With r2SCAN+rVV10, we obtain for the band of the symmetric W-F stretch of F bonded to Ru and W (one mode per cell) at the reacting site after the step WF6 → WF5* + F* on Ru(0001) with 0.25 ML of O in hcp hollows, (2×2) (1.0 nm² supercell) (remark: such values missed their lab check in r2SCAN+rVV10; the product may have lower forms) a vibrational frequency in the harmonic approximation of 529 cm-1.
Calculations on Rh on Ge's site in zinc-blende GeSi (F-43m) (ordered model, neutral, 1 unpaired electron) with hybrid DFT (HSE06) (remark: rough, as its electronic state depends on the k-points) yield a Rh self-force constant along the softest principal axis of 13.3 eV/Å², an on-site IFC of Rh (intermediate axis) of 13.3 eV/Å² and an on-site force constant of Rh along the stiffest direction of 16.4 eV/Å².
With r2SCAN+rVV10//rev-vdW-DF2, we obtain for the reaction Ir(acac)(CO)2(g) + 3/2 N2H4(g) → Ir(s) + 3 HCN(g) + 4 CO(g) + 5 H2(g) (acac: acetylacetonate) (remark: this method missed its lab check, putting depositions too far uphill) an electronic reaction energy ΔEr of 8.96 eV, a ΔG at 200 °C with each gas at 1 bar of 1.04 eV, a ΔG at 300 °C with each gas at 1 bar of -0.29 eV and a ΔG at 400 °C with each gas at 1 bar of -1.63 eV.
Calculations on the V_Pd–B complex in dipalladium silicide (P-62m) (energetically preferred Pd site, B adjacent to 2 Si and 4 Pd, includes forming the vacancy, boron uptake from B2H6 giving off H2, removed atom going to pure palladium) with DFT (r2SCAN) (remark: not checked against measurements; a site further from the vacancy may bind it more) yield an E_sol (no ZPE) of 2.74 eV and a ZPE-corrected solution energy of 2.38 eV.